Computed values

## GeCSi6 (space group Cm), (010) surface, 7.3 Å film
GGA-PBEsol results
surface energy: 1.3 J/m²

## (001) HgSb4 surface (space group P21/c, #14), t_film = 9.5 Å
GGA-PBE results
work function: 4.5 eV

## TiTaGe2Si2 (space group C2), (100) surface, 8.6 Å film
GGA-PBE results
theoretical band gap: 0.0 eV

## In4PN3 (space group P-43m, #215)
PBE+D3(BJ) results
remark: doubtful: it includes the strain energy of another functional's geometry
energy of mixing from InP and InN in the F-43m structure: 119.4 meV/atom

## (11-20) Al2PAs surface (space group R3m, #160), t_film = 15.8 Å
vdW-DF-cx results
ionization potential: 5.4 eV

## GaIn4Sb5 (space group Cm, #8)
r²SCAN results
lattice constant a: 7.927 Å
lattice constant b: 22.88 Å
lattice constant c: 4.578 Å
density: 5.575 g/cm³
mean distance to the nearest neighbour: 2.767 Å
mean distance from Ga to its 4 nearest neighbours: 2.692 Å

## B2 CoFe (space group Pm-3m, #221)
r²SCAN results
remark: doubtful
density of states within about 0.4 eV of the Fermi level: 0.366 states/eV per atom
spin polarisation near the Fermi level: -28.74 %

## ScYLa2O6 (space group Cm, #8)
r²SCAN results
mean electron effective mass: 1.82 electron masses